First-principles data

r²SCAN on HSE06 geometries run on diamond cubic Si, substitutional Co atom (CoSi), charge 0, spin 1/2, about C3v symmetry, nucleus: Si with 4 Si at 2.36 to 2.38 Å, 5.92 Å from the atom with the most spin, mean of 6 alike (remark: not fully relaxed; may be spin-contaminated; the isotropic part lacks core polarization) finished: isotropic ²⁹Si hyperfine parameter A_iso = 3.47 MHz, ²⁹Si dipolar hyperfine coupling T (A∥ = a_iso + 2T) = 1.32 MHz